Task: estimate the ωB97M-V/C-PCM//B3LYP-D4 result for acidic Sn–O hydrolysis (cluster: Sn(OH)2F-OSn(OH)3, model for: SnO2, etchant: aq. H3O⁺) (microsolvated by 3 additional H2O, c(etchant) = 1 mol/L, bond hydrolysis) (remark: this method missed its lab check; the metal has fewer neighbors than in many solids, so may react far more easily than its film; the metal may hold too few waters; ωB97M-V's barriers on metals are below measured ones; forms with a further bridge, which can be much lower, were left out).
Answer: Gibbs energy barrier at 25 °C (largest rise from the reactants or any minimum reached first) 49.4 kJ/mol and log10 of the Eyring rate per bond in s⁻¹ (25 °C, 1 mol/L of etchant) 4.1

Task: estimate the LAK + Boltzmann transport with a constant mean free path result for cubic nickel beryllide (NiBe) (space group Pm-3m) (r2SCAN lattice parameters and atomic positions) (remark: not checked against measurements; the lattice has imaginary phonons at 295 K in one or more functionals).
Answer: transverse orbital magnetoresistance Δρ/ρ (averaged over three axes, with field times mean free path at 100 T nm) 0.69 %, transverse orbital magnetoresistance Δρ/ρ (averaged over three axes, with field times mean free path at 1000 T nm) 23 %, longitudinal orbital magnetoresistance Δρ/ρ (averaged over three axes, with field times mean free path at 100 T nm) 0.074 % and longitudinal orbital magnetoresistance Δρ/ρ (averaged over three axes, with field times mean free path at 1000 T nm) 1.9 %

Q: What does harmonic transition-state theory on r2SCAN+rVV10//rev-vdW-DF2 give for the bond scission of adsorbed C2H5 that gives CH3CH* and H* on rhodium (211) (remark: the same calculation in rev-vdW-DF2 missed its lab check on barriers; the slab's lower magnetic state isn't used)?
A: The log10 of the forward rate constant in s⁻¹ (200 °C) is 10.5, the log10 of the forward rate constant in s⁻¹ (300 °C) is 10.9, the log10 of the forward rate constant in s⁻¹ (400 °C) is 11.3 and the log10 of the backward rate constant in s⁻¹ (300 °C, per site at unit coverages) is 8.0.

Task: estimate the HSE06 on r2SCAN geometries result for an O atom (bonded to 1 In and 2 Ga; 3.97 Å from the defect) at an O vacancy holding one H (charge -1; as H on metal; the missing O was bonded to 1 In and 2 Zn; nearest metals Zn at 1.9 Å, In at 2.4 Å, Zn at 2.8 Å, Ga at 3.2 Å and Ga at 3.4 Å) in low-density a-InGaZnO4 (ρ = 5.24 g/cm³) (remark: such values missed their lab check; a learned potential made the glass; metals trap two of the electrons, and in HSE06 such forms are almost never as stable as charge +1).
Answer: quadrupole coupling C_Q of ¹⁷O 5.66 MHz

Q: What does RPA@PBEsol//r2SCAN+rVV10 give for H2S on clean anatase TiO2(101) (molecular adsorption, coverage 0.86 nm⁻²)?
A: The adsorption energy (negative if bound) is -0.62 eV.

Task: estimate the CCSD(T)//ωB97X-D3(BJ) result for the ligand-exchange pathway from Si(CH3)4 + AlH3 to SiH(CH3)3 + AlH2(CH3) in the gas phase (remark: not checked against measurements).
Answer: reaction enthalpy at 298 K 2.4 kJ/mol

Q: What does RPBE//rev-vdW-DF2 give for the reaction between surface-bound HCl and O that leaves OH and Cl adsorbed on a δ-Ni2Si(100) surface terminated by nickel (Miller indices for b < a < c) (remark: not checked against measurements)?
A: The reaction energy (each species adsorbed separately) is -1.07 eV.

Task: estimate the r2SCAN meta-GGA result for the C–Sn complex (C_i–Sn_Si) in silicon (Si) (charge 0, Cs symmetry, local vibrational mode: the 2nd highest of 3).
Answer: harmonic wavenumber 883 cm-1, harmonic wavenumber (64-site cell, one k-point) 900 cm-1, harmonic wavenumber (¹³C in place of ¹²C at the defect's C) 858 cm-1 and harmonic wavenumber (³⁰Si in place of ²⁸Si at a Si 1.74 Å from the defect's C) 878 cm-1